Computed values

c-boron monoarsenide, point defect Co_{i}, q = +1, S = 2/2, without phonon–carrier scattering, n_def = 1×10²⁰ cm⁻³ by r2SCAN + T-matrix and Boltzmann transport (remark: this method missed its lab check on dopants that give free carriers; leaves out scattering by the defect's spin or reorientation) → mean phonon relaxation rate due to defect scattering at 1.5 THz 0.22 ns⁻¹, mean phonon relaxation rate due to defect scattering at 2 THz 0.83 ns⁻¹, mean phonon relaxation rate due to defect scattering at 3 THz 7.2 ns⁻¹, mean phonon relaxation rate due to defect scattering at 4 THz 72 ns⁻¹, mean phonon relaxation rate due to defect scattering at 6 THz 85 ns⁻¹, mean phonon relaxation rate due to defect scattering at 8 THz 45 ns⁻¹
4H-carborundum, point defect Ca_{C}, 4H, Ca substituting for C(h) in an off-center geometry, charge +3, 1 unpaired electron, [Ca_C] = 1e20 cm⁻³, free-carrier scattering not included by HSE06 (partly with r2SCAN force constants) + T-matrix and Boltzmann transport (remark: the same calculation in r2SCAN missed its lab check on dopants that give free carriers; the defect's scattering is probably a little low; leaves out scattering by the defect's spin or reorientation; rough, as its electronic state depends on the k-points) → mean phonon relaxation rate due to defect scattering at 2 THz 5.3 ns⁻¹, mean phonon relaxation rate due to defect scattering at 3 THz 220 ns⁻¹, mean phonon relaxation rate due to defect scattering at 4 THz 60 ns⁻¹, mean phonon relaxation rate due to defect scattering at 6 THz 160 ns⁻¹, mean phonon relaxation rate due to defect scattering at 8 THz 200 ns⁻¹, mean phonon relaxation rate due to defect scattering at 12 THz 190 ns⁻¹
w-aluminium nitride, point defect As_{Al}, q = -1, 1 unpaired spin, defect density 1e20 cm⁻³, without phonon-carrier scattering by HSE06 (partly with r2SCAN force constants) + T-matrix and Boltzmann transport (remark: the same calculation in r2SCAN missed its lab check on dopants that give free carriers; the defect's scattering is probably a little low; leaves out scattering by the defect's spin or reorientation; from a small supercell, whose images affect the defect strongly) → mean phonon relaxation rate due to defect scattering at 2 THz 3.8 ns⁻¹, mean phonon relaxation rate due to defect scattering at 3 THz 250 ns⁻¹, mean phonon relaxation rate due to defect scattering at 4 THz 200 ns⁻¹, mean phonon relaxation rate due to defect scattering at 6 THz 150 ns⁻¹, mean phonon relaxation rate due to defect scattering at 8 THz 140 ns⁻¹, mean phonon relaxation rate due to defect scattering at 12 THz 150 ns⁻¹
bixbyite diindium trioxide, point defect B_{In}, In site with C2 point symmetry, q = +3, N_unpaired = 1, off-site B, no scattering by free carriers, 1×10²⁰ defects per cm³ by r2SCAN + T-matrix and Boltzmann transport (remark: this method missed its lab check on dopants that give free carriers; the defect's scattering is probably a little low; leaves out scattering by the defect's spin or reorientation) → mean phonon relaxation rate due to defect scattering at 0.5 THz 0.16 ns⁻¹, mean phonon relaxation rate due to defect scattering at 1 THz 2.7 ns⁻¹, mean phonon relaxation rate due to defect scattering at 1.5 THz 16 ns⁻¹, mean phonon relaxation rate due to defect scattering at 2 THz 55 ns⁻¹, mean phonon relaxation rate due to defect scattering at 3 THz 140 ns⁻¹, mean phonon relaxation rate due to defect scattering at 4 THz 130 ns⁻¹